Calculated properties

* K$_{2}$Pt (space group Fm$\bar{3}$m, no. 225), K-site Cs ($\mathrm{Cs_{K}}$), 1/16 substitution: r2SCAN unit-cell edge length a 7.585 Å, average of the 4 shortest interatomic distances from the doping site 3.317 Å, change in average atomic volume 1.529 %
* ZrFe$_{2}$Al (space group Immm, no. 71): PBEsol unit-cell edge length a 4.226 Å, lattice parameter b 4.227 Å, c-axis lattice parameter 5.979 Å, crystal density 7.148 g/cm^3, ⟨d$_{NN}$⟩ 2.588 Å, mean interatomic distance between zirconium and its 8 nearest neighbouring atoms 2.589 Å
* CaRuCoSi$_{2}$ (space group I$\bar{4}$m2, no. 119), Co-site Pt ($\mathrm{Pt_{Co}}$), 1/5 substitution: r2SCAN unit-cell edge length a 4.044 Å, c-axis lattice parameter 9.839 Å, average of the 4 shortest interatomic distances from the doping site 2.434 Å, change in average atomic volume 1.171 %
* BaRuTeO$_{6}$ (space group P312, no. 149): HSE06 unit-cell edge length a 5.251 Å, c-axis lattice parameter 5.764 Å, crystal density 5.575 g/cm^3, ⟨d$_{NN}$⟩ 2.025 Å, mean interatomic distance between barium and its 6 nearest neighbouring atoms 2.708 Å
* CdI2-type SiS2 (space group P-3m1): r2SCAN+D3(BJ) unit-cell edge length a 3.275 Å, c-axis lattice parameter 5.848 Å
* GeSb4Se7 (space group P-3m1), S substituting for Se (site 1 of 4), 1 in 21: r2SCAN+rVV10 unit-cell edge length a 4.012 Å, c-axis lattice parameter 22.53 Å, average of the 6 shortest interatomic distances from the doping site 2.936 Å, change in average atomic volume -0.436 %
* Sr$_{2}$PtPd$_{3}$ (space group R$\bar{3}$m, no. 166), Pt-site Zn ($\mathrm{Zn_{Pt}}$), 1/4 substitution: r2SCAN unit-cell edge length a 5.591 Å, c-axis lattice parameter 13.41 Å, average of the 6 shortest interatomic distances from the doping site 2.683 Å, change in average atomic volume 0.260 %
* RbCO2 (space group Pbam), S substituting for O (site 1 of 2), 1 in 16: HSE06 unit-cell edge length a 6.326 Å, lattice parameter b 11.76 Å, c-axis lattice parameter 3.733 Å, mean separation between the doped site and its nearest neighbour (NN) 1.696 Å, change in average atomic volume 5.001 %